Simulation summary

We ran HSE06 with spin–orbit coupling on InAs/In0.875Al0.125As0.5625Sb0.4375 on InAs(001) and found that its conduction band discontinuity ΔEc (positive if higher in In0.875Al0.125As0.5625Sb0.4375) is 0.375 eV, its valence band discontinuity ΔEv (positive if higher in InAs) is -0.399 eV, its calculated band gap of InAs is 0.300 eV and its calculated band gap of In0.875Al0.125As0.5625Sb0.4375 is 0.276 eV.
When the interface of In0.5625Al0.4375As with Al0.375Ga0.625Sb, (001) orientation, at the in-plane lattice constant of InP0.75Sb0.25 is calculated with HSE06 with spin–orbit coupling, the conduction band discontinuity ΔEc (positive if higher in Al0.375Ga0.625Sb) is 0.689 eV, the valence band discontinuity ΔEv (positive if higher in In0.5625Al0.4375As) is -0.660 eV, the calculated band gap of In0.5625Al0.4375As is 1.02 eV and the calculated band gap of Al0.375Ga0.625Sb is 1.05 eV.
When the interface of In0.1875Al0.8125N with Al0.125Ga0.875N, (0001) orientation, at the in-plane lattice constant of ZnO is calculated with HSE06 with spin–orbit coupling, the conduction band discontinuity ΔEc (positive if higher in Al0.125Ga0.875N) is -0.234 eV and the calculated band gap of Al0.125Ga0.875N is 3.25 eV.
When the interface of β-Al0.25Ga1.75O3 with β-AlGaO3, (−201) orientation, at the in-plane lattice constant of β-Al0.25Ga1.75O3 is calculated with a dielectric-dependent hybrid with spin–orbit coupling, the conduction band discontinuity ΔEc (positive if higher in β-AlGaO3) is 0.712 eV, the calculated band gap of β-Al0.25Ga1.75O3 is 5.31 eV and the calculated band gap of β-AlGaO3 is 6.14 eV.
We ran HSE06 with spin–orbit coupling on Zn0.3125Cd0.6875Se/Cd0.4375Mg0.5625S0.375Se0.625 on InP(001) and found that its conduction band discontinuity ΔEc (positive if higher in Cd0.4375Mg0.5625S0.375Se0.625) is 0.491 eV, its valence band discontinuity ΔEv (positive if higher in Zn0.3125Cd0.6875Se) is 0.612 eV, its calculated band gap of Zn0.3125Cd0.6875Se is 1.56 eV and its calculated band gap of Cd0.4375Mg0.5625S0.375Se0.625 is 2.66 eV.
We ran HSE06 with spin–orbit coupling on the interface of In0.1875Al0.8125As with InP, (110) orientation, at the in-plane lattice constant of InP and found that its conduction band discontinuity ΔEc (positive if higher in InP) is -0.521 eV, its valence band discontinuity ΔEv (positive if higher in In0.1875Al0.8125As) is 0.121 eV, its calculated band gap of In0.1875Al0.8125As is 1.78 eV and its calculated band gap of InP is 1.38 eV.
We ran HSE06 with spin–orbit coupling on the interface of Ge0.875Sn0.125 with Si0.03125Ge0.96875, (001) orientation, at the in-plane lattice constant of Si0.46875Ge0.53125 and found that its conduction band discontinuity ΔEc (positive if higher in Si0.03125Ge0.96875) is 0.125 eV, its valence band discontinuity ΔEv (positive if higher in Ge0.875Sn0.125) is 0.290 eV and its calculated band gap of Si0.03125Ge0.96875 is 0.721 eV.
When Ge/Al0.1875Ga0.8125As0.75Sb0.25 on GaAs(110) is calculated with HSE06 with spin–orbit coupling (remark: this method failed a lab check: barrier for electrons), the conduction band discontinuity ΔEc (positive if higher in Al0.1875Ga0.8125As0.75Sb0.25) is 0.196 eV.